Calculated properties

| Formula | Case | Theory | Mean distance to the closest neighbouring atom [angstrom] | Separation of the outermost nuclei along the surface normal [angstrom] | Cell length a [angstrom] | Lattice constant b [angstrom] | Average distance from the Hf site to its 6 nearest neighbors [angstrom] |
|---|---|---|---|---|---|---|---|
| Hf$_{2}$SSe$_{2}$Te | ultrathin sheet | DFT-PBE | 2.653 | 3.462 | 3.787 | 6.553 | 2.709 |